Calculations on Y2MnFeO6 (space group P21/m) with a test of r2SCAN+U's magnetic order (no splitting calculated) yield a mean AM spin splitting at the HSE06 level of 0.000 eV. With PBE, we obtain for Rb2LiGdCl6 (space group Fm-3m) a largest local moment of 6.88 Bohr magnetons, a net magnetization of 0.28 T and a lowest energy among non-FM spin configurations, referenced to FM of 0.0 meV per magnetic atom. With r2SCAN+rVV10, we obtain for Cl8Mn3 (space group C2/m, no. 12) a theoretical direct gap Eg^dir of 0.28 eV. With r2SCAN, we obtain for GeIrLi (space group Pnma, no. 62) (spin-unpolarized) a density of 9.53 g/cm3, a cohesive energy of 4.68 eV atom⁻¹ and a DOS at EF of 0.31 per eV per atom.